DFT results

compound; space group; method; result
MgCdGe2As4; I-4; ensemble Monte Carlo (on r2SCAN's valleys corrected by HSE06); "electron drift velocity reduction from E_peak to 2E_peak 28 %; electron v_d,max 1.93 10⁷ cm/s; field strength at which the electron drift velocity rises to 90% of its maximum 3.5 kV/cm; electron mobility parallel to the electric field (Monte Carlo) 6900 cm2/V·s; threshold field E_th for peak electron velocity 5.0 kV/cm; average energy per electron in an electric field of 100 kV/cm 0.637 eV"
ScGa7N8; Cm; ensemble Monte Carlo (on r2SCAN's valleys corrected by HSE06); "electron drift velocity reduction from E_peak to 2E_peak 40 %; electron v_d,max 2.98 10⁷ cm/s; field strength at which the electron drift velocity rises to 90% of its maximum 140 kV/cm; electron mobility parallel to the electric field (Monte Carlo) 1800 cm2/V·s; threshold field E_th for peak electron velocity 200 kV/cm; average energy per electron in an electric field of 300 kV/cm 1.147 eV"
MgCdZn2Se4; I-4; ensemble Monte Carlo (on r2SCAN's valleys corrected by HSE06); "electron drift velocity reduction from E_peak to 2E_peak 32 %; electron v_d,max 1.83 10⁷ cm/s; field strength at which the electron drift velocity rises to 90% of its maximum 30 kV/cm; electron mobility parallel to the electric field (Monte Carlo) 630 cm2/V·s; threshold field E_th for peak electron velocity 39 kV/cm; average energy per electron in an electric field of 100 kV/cm 1.163 eV"
In2TeSe; P-6m2; ensemble Monte Carlo (on r2SCAN's valleys corrected by HSE06); "electron drift velocity reduction from E_peak to 2E_peak 17 %; electron v_d,max 1.20 10⁷ cm/s; field strength at which the electron drift velocity rises to 90% of its maximum 6.3 kV/cm; electron mobility parallel to the electric field (Monte Carlo) 2600 cm2/V·s; average energy per electron in an electric field of 20 kV/cm 0.246 eV; average electron velocity over the first 50 nm at 20 kV/cm 1.81 10⁷ cm/s"
MgZn7Se8; F-43m; ensemble Monte Carlo (on r2SCAN's valleys corrected by HSE06); "electron drift velocity reduction from E_peak to 2E_peak 32 %; electron v_d,max 1.83 10⁷ cm/s; field strength at which the electron drift velocity rises to 90% of its maximum 27 kV/cm; electron mobility parallel to the electric field (Monte Carlo) 750 cm2/V·s; threshold field E_th for peak electron velocity 35 kV/cm; average energy per electron in an electric field of 100 kV/cm 1.139 eV"
defect chalcopyrite HgAl2S4; -; ensemble Monte Carlo (on r2SCAN's valleys corrected by HSE06); "electron drift velocity reduction from E_peak to 2E_peak 22 %; electron v_d,max 1.50 10⁷ cm/s; field strength at which the electron drift velocity rises to 90% of its maximum 99 kV/cm; electron mobility parallel to the electric field (Monte Carlo) 180 cm2/V·s; threshold field E_th for peak electron velocity 140 kV/cm; average energy per electron in an electric field of 20 kV/cm 0.044 eV"